Simulation summary

solid Al(iPr-amd)2Cl, molecular crystal, C2/c symmetry, primitive-cell Z = 2, hypothetical structure with the Ga analogue as template
functional: rev-vdW-DF2
average Al–Cl bond length: 2.198 Å
average Al–N bond length: 1.982 Å
closest intermolecular Cl···H contact: 2.78 Å
smallest intermolecular H–H separation: 2.20 Å
smallest intermolecular C–C separation: 3.34 Å
closest intermolecular Al···C contact: 4.36 Å

solid Al2(NEt2)2(tBu)Cl3, molecular crystal, P21/c symmetry, primitive-cell Z = 4, hypothetical structure with the Ga analogue as template
functional: rev-vdW-DF2
average Al–Cl bond length: 2.148 Å
average Al–C bond length: 1.997 Å
average Al–N bond length: 1.966 Å
smallest intermolecular H–H separation: 2.14 Å
closest intermolecular Cl···H contact: 2.80 Å
closest intermolecular Cl···C contact: 3.48 Å

solid Al(PEt3)Cl3, molecular crystal, P21/c symmetry, primitive-cell Z = 4, hypothetical structure with the Ga analogue as template
functional: rev-vdW-DF2
average Al–Cl bond length: 2.151 Å
average Al–P bond length: 2.399 Å
closest intermolecular Cl···H contact: 2.69 Å
closest intermolecular C···H contact: 2.85 Å
smallest intermolecular C–C separation: 3.43 Å
closest intermolecular Al···C contact: 4.26 Å